Calculated properties

With ωB97M-V//ωB97X-D3(BJ), we obtain for WF₂Cl₃⁺ formation from gas-phase WF₃Cl₃ (e⁻ + WF₃Cl₃ → WF₂Cl₃⁺ + F + 2e⁻) (remark: not checked against measurements) a thermochemical threshold energy at 0 K of 12.74 eV.
With transition-state theory on ωB97M-V//PBE0-D3(BJ), we obtain for the gas-phase reaction InCl2(NHMe) → InHCl2 + HN=CH2 (remark: not checked against measurements) a log10 of the high-pressure rate constant in s⁻¹ (200 °C) of -5.7, a log10 of the high-pressure rate constant in s⁻¹ (300 °C) of -2.4 and a log10 of the high-pressure rate constant in s⁻¹ (400 °C) of -0.1.
Calculations on a surface Zr atom (bonded to 6 O, and to O of the adsorbate; 1.6 Å below the adsorbate-free surface's top heavy atom) beside the adsorbed product of the step OH* + MeSO3H → O3SMe* + H2O on OH-terminated m-ZrO₂(1̄11) (4.5 bridging OH nm⁻²) (surface coverage 0.75 nm⁻²) with r2SCAN on r2SCAN+rVV10 geometries (remark: the product may have lower forms) yield a Bader charge of Zr (ground state) of 2.65 e and a Bader charge of Zr (with the core hole, counting its charge) of 2.72 e.
With HSE06 band edges on the r2SCAN+rVV10 line-up, we obtain for a ferroelectric Pca2_1 HfO₂(001) film sandwiched between N-terminated WN(0001) electrodes under short-circuit conditions (8 cation layers thick, NiAs-type WN strained to match the film, abrupt interfaces, single domain, polarization referenced to cubic fluorite) (remark: this method missed its lab check; the electrode is strained by up to 6.7%; an electrode reconstructed) an electron barrier (interface that the polarization points away from) of 2.38 eV, an electron barrier (interface that the polarization points toward) of 4.94 eV, a hole barrier (interface that the polarization points away from) of 3.88 eV and a hole barrier (interface that the polarization points toward) of 1.32 eV.
Calculations on AlCl₃ on the 2×1 reconstructed Si(100) surface terminated by one Cl per dimer atom (non-dissociative adsorption, θ = 0.85 nm⁻²) with rev-vdW-DF2//r2SCAN+rVV10 (remark: not checked against measurements) yield an adsorption energy (against half a free Al2Cl6 molecule) of 0.22 eV.
With r2SCAN + one-dimensional multiphonon theory with HSE06 coupling, we obtain for substitutional P on the Al site in sapphire (Al₂O₃) (total spin moment of 0 μB in the 0 charge state and 1 μB in the -1 charge state) (remark: from an extrapolated curve; such values missed their lab check badly, and real capture can be far faster) a direct multiphonon capture cross-section at 300 K (electron capture at charge 0) of 1.6e-17 cm².
With ωB97X-D3(BJ), we obtain for the gas-phase reaction WF6 + Si(NH2)4 → W(NHSi(NH2)3)F5 + HF (second reactant: a molecular model of an amino group; surface modeled: silicon nitride) a W-N distance (new bond in the first product) of 1.90 Å, a W-N Mayer bond order (new bond in the first product) of 1.41, a Hirshfeld charge on the W in the first product of 0.91 e, a H-F distance (new bond in the second product) of 0.93 Å and a H-F Mayer bond order (new bond in the second product) of 0.97.
With RPBE//rev-vdW-DF2, we obtain for the reaction CH3N(CH2)CH3* → N(CH3)2* + CH2* on Al-terminated Al3Ta(110) (remark: not checked against measurements) a reaction energy (each species adsorbed separately) of -0.38 eV.
With HSE06-D3(BJ)//r2SCAN+rVV10, we obtain for the reaction In* + 3 F* + CO(g) → In vacancy + InF3(CO)(g) at a top In atom (originally bonded to 3 O and 3 F) on F-terminated bixbyite In₂O₃(111) (3.4 F nm⁻²) (surface area of 1.78 nm² per cell) (remark: not checked against measurements) an overall reaction energy per atom removed of 5.67 eV.
With BEEF-vdW on rev-vdW-DF2 geometries, we obtain for an ordered monolayer of the aminosilane C16H34F3NSi (O-H* + R-SiMe2(NMe2) → O-SiMe2R* + HNMe2, R = 12,12,12-trifluorododecyl) on α-quartz SiO₂(0001) surface with a geminal silanol density of 9.7 nm⁻² (surface density 3.25 molecules per nm², 2 in each cell) (remark: this kind of calculation missed its lab check; such changes were mostly too negative) a change in work function on coating (the step in the vacuum level, with no band bending) of 0.29 eV.
With rev-vdW-DF2 with spin-orbit coupling, we obtain for a 4 ML MoS₂ film with layer sequence (AbA)(CaC)(BcB)(CbC) (anion positions in capital letters, lowest atomic plane first) (remark: not checked against measurements) a valence band maximum relative to the vacuum above (at Γ) of -5.498 eV, a share of the valence band maximum on layer 1 from the bottom of 20 %, a share of the valence band maximum on layer 2 from the bottom of 50 %, a share of the valence band maximum on layer 3 from the bottom of 26 %, a share of the valence band maximum on layer 4 from the bottom of 4 % and a conduction band minimum relative to the vacuum above (at 0.53 of the way from Γ to K) of -4.555 eV.
With HISS, we obtain for an ordinary Si-O bond in the near-interface region of a-SiO₂ on a-InGaZnO₄, model 2 (2.1 Å into the amorphous SiO2 from interface 1, total charge 0, reaction: Si-O + HF → Si-F + H-O) (remark: one path at one site in one model; may include a change elsewhere in the stack; not checked against measurements) a forward barrier of 1.98 eV, a reverse barrier of 0.83 eV and a reaction energy (final less initial state) of 1.14 eV.
Calculations on a freestanding nanowire (growth direction [100], diameter 1.06 nm) of RhSi (#198) (32 atoms per unit cell, composition Rh₁₆Si₁₆) with r2SCAN meta-GGA yield a share of the bulk's bonds lost in the ideal cut (bonds of up to 2.98 Å) of 25 % and a share of undercoordinated atoms in the ideal cut of 69 %.
Calculations on slip by 1/2[1-11] on (110) in W (Im-3m) (under 2% tensile biaxial strain in the plane) with r2SCAN meta-GGA (remark: not checked against measurements) yield a unstable stacking fault energy (relaxed only along the normal) of 1957 mJ/m², a fraction of the slip at the energy's maximum (relaxed only along the normal) of 0.5 and a greatest restoring stress (relaxed only along the normal) of 23.39 GPa.
Calculations on a pair made of substitutional Sc on the Al site and the H interstitial in AlN (charge +1, Cs symmetry, atom: the defect's H, with 1 N as neighbours) with r2SCAN meta-GGA yield an on-site force constant (stiffest axis, with all other atoms held) of 37.2 eV/Å², an on-site force constant (middle axis, with all other atoms held) of 3.38 eV/Å², an on-site force constant (softest axis, with all other atoms held) of 3.19 eV/Å² and a harmonic zero-point energy with H less that with D of 89 meV.
Calculations on the reaction C4H10N* + H2O → BuNH2 + OH* at a full inhibitor layer of butylamine (bound by BuNH2 + OH* → C4H10N* + H2O; 4.2 per nm²) on amorphous HfO₂ film surface with an areal OH density of 6.7/nm² (A = 1.19 nm² per cell) with r2SCAN+rVV10 (remark: this method missed its lab check on layers' densities and losses; a higher saddle may lie on the way; a lower path may exist; an unconfirmed saddle; one patch of a glass that a learned potential made) yield an activation barrier (from the adsorbed state) of 0.97 eV and a transition-state energy (relative to the separated reactants) of 0.10 eV.
With r2SCAN + T-matrix and Boltzmann transport, we obtain for substitutional Sn on the Mg site in MgO (charge state q = 0) (remark: this method missed its lab check) a lattice thermal conductivity at 300 K (1e17 defects/cm³) of 53.7 W/(m K), a lattice thermal conductivity at 300 K (1e18 defects/cm³) of 53.4 W/(m K), a lattice thermal conductivity at 300 K (1e19 defects/cm³) of 50.2 W/(m K), a lattice thermal conductivity at 300 K (1e20 defects/cm³) of 36.0 W/(m K) and a lattice thermal conductivity at 300 K (1e21 defects/cm³) of 14.5 W/(m K).
With binary-encounter-Bethe (BEB) theory on Hartree-Fock orbitals with an ωB97M-V threshold, we obtain for gaseous MoOCl4 (name: tetrachlorooxomolybdenum) (remark: not checked against measurements; Hartree-Fock's electronic state may differ from DFT's) an electron-impact ionization rate coefficient (Maxwellian electrons, kT = 2 eV) of 1.8e-16 m³/s, an electron-impact ionization rate coefficient (Maxwellian electrons, kT = 3 eV) of 2e-15 m³/s, an electron-impact ionization rate coefficient (Maxwellian electrons, kT = 5 eV) of 1.7e-14 m³/s and an electron-impact ionization rate coefficient (Maxwellian electrons, kT = 10 eV) of 1e-13 m³/s.
Calculations on gaseous GeHBr2⁻ (singlet, anion of: dibromogermyl radical) with ωB97X-D3(BJ) yield a harmonic wavenumber (mode 1 of 6 in ascending order) of 80 cm-1, a harmonic wavenumber (mode 2 of 6 in ascending order) of 222 cm-1, a harmonic wavenumber (mode 3 of 6 in ascending order) of 238 cm-1, a harmonic wavenumber (mode 4 of 6 in ascending order) of 651 cm-1, a harmonic wavenumber (mode 5 of 6 in ascending order) of 674 cm-1 and a harmonic wavenumber (mode 6 of 6 in ascending order) of 1867 cm-1.
With r2SCAN meta-GGA, we obtain for substitutional Ru on the Al site in AlAs (remark: this charge state isn't settled) a Bader charge of the Ru atom (defect charge -1) of 0.12 e.
With DFT (PBEsol), we obtain for the tetragonal polymorph of HfO₂ (P42/nmc) with 6.25% of its cation sites taken by La and 3.12% by W (σ = 0, single SQS configuration, Hf₂₉La₂WO₆₄) (remark: the same calculation in r2SCAN+rVV10 missed its lab check; the tetragonal cell is distorted, and is tetragonal only on average) an energy relative to the polar Pca21 phase of 35.2 meV per formula unit.
Calculations on the transition state of the gas-phase reaction Hf(CH3O)3Cp + cyclo[NHSiH2NHSiH2] → Hf(cyclo[NSiH2NHSiH2])(CH3O)2Cp + CH3OH (singlet path; second reactant: a molecular model of a silazane ring of two Si; surface modeled: silicon nitride) with ωB97X-D3(BJ) yield a H-O distance (forming bond) of 1.11 Å and a H-O Mayer bond order (forming bond) of 0.62.
With PBE0-D3(BJ)//ωB97X-D3(BJ), we obtain for gaseous MnH (name: manganese monohydride) (remark: not checked against measurements; a ground state's spin is unsure) a vertical ionization energy of 7.10 eV, an adiabatic ionization energy of 7.03 eV, a vertical electron affinity of 0.67 eV and an adiabatic electron affinity of 0.69 eV.
Calculations on a pair made of substitutional Mg on the Zn site and a Zn vacancy in ZnO (charge -1, spin 1/2, about Cs symmetry, nucleus: O with 3 Zn at 2.00 to 2.01 Å, with the most spin) with HSE06 hybrid DFT yield a net p spin on the atom (in its PAW sphere) of 0.679 electrons.
With r2SCAN+rVV10//rev-vdW-DF2, we obtain for the (102) surface of IrSi (#62) (outer planes as cut: Si/Ir/Si/Ir at depths of 0.0/0.1/0.4/1.0 Å, axes: 5.6 × 3.3 × 6.3 Å) (remark: not checked against measurements) a surface energy of 3.26 J/m2.
With CCSD(T)//ωB97M-V, we obtain for the gas-phase reaction Zr(nPr)4 → ZrH(nPr)3 + propene (remark: not checked against measurements; the saddle lies below the separated products) an activation enthalpy at 298 K (one step) of 87.4 kJ/mol.
With r2SCAN+rVV10 + harmonic transition-state theory on rescaled r2SCAN geometries and vibrations, we obtain for diffusion of interstitial H in RuO₂ (#136) (over-barrier hopping only, D_min direction, lying in the (001) plane) (remark: not checked against measurements; run without spin, though r2SCAN would give the crystal moments) a log10 of the diffusivity in m²/s (100 °C) of -23.2, a log10 of the diffusivity in m²/s (400 °C) of -15.5, a log10 of the diffusivity in m²/s (800 °C) of -12.0, an activation energy of diffusion (Arrhenius slope at 400 °C) of 1.27 eV and a log10 of the diffusion prefactor D0 in m²/s (400 °C) of -6.0.
Calculations on substitutional Cu on Ni sites at the NiAl(110)/O-terminated α-quartz SiO₂(0001) coincidence interface (Γ = 1/1.74 atoms/nm², 15:8 interface supercell, twisted by 30°, SiO₂ lattice strained 2.9% and 0.8%) with DFT (PBEsol) (remark: not checked against measurements; an idealized interface, with no sites tried inside the SiO2; the partner has distorted) yield a segregation energy from a substitutional site in bulk NiAl (negative if bound) (most stable site) of -0.87 eV.
With r2SCAN-D4//ωB97X-D3(BJ), we obtain for the appearance of Cl⁺ from gaseous AlCl₂(OH) under electron impact (co-products: AlCl(OH) + 2 e⁻) (remark: not checked against measurements) a thermochemical threshold energy at 0 K of 17.96 eV.
With HSE06 hybrid DFT, we obtain for substitutional Ga on the Sn site in tetragonal rutile SnO₂ (lowest formation energy configuration for each q) (remark: not checked against measurements) a relaxation volume (charge 0) of -3.0 Å³.
With r2SCAN meta-GGA, we obtain for Re at the Σ9 symmetric tilt boundary with GB plane (221) and tilt axis [11̄0] in bcc Mo (X_Mo substitutional at the GB, distance to GB plane 0.8 Å, one X atom per 0.89 nm²) (remark: this method missed its lab check) a segregation energy from a substitutional site in bulk Mo (negative if bound) of -0.45 eV.
Calculations on substitutional W on the Ta site in TaC (#225) (rich conditions defined by equilibrium with the elemental solids or by vacancy formation energies falling to zero, other intermetallic or compound phases disregarded) with optB86b-vdW on r2SCAN geometries (remark: not checked against measurements) yield a solution energy (Ta-rich, W from bulk W) of 0.96 eV and a solution energy (C-rich, W from bulk W) of 0.36 eV.